{"formula": "Ba2IrVS6", "sg": "P-3m1, no. 164", "xc": "r²SCAN+rVV10", "maximum atomic magnetic moment μ_max [μB]": 0.69, "saturation magnetization [T]": 0.00, "min(E_non-FM) − EFM [meV per magnetic atom]": 6}
{"formula": "KVWBr6", "sg": "P312, no. 149", "xc": "r²SCAN+rVV10", "cell volume per atom [Å³ per atom]": 31.0}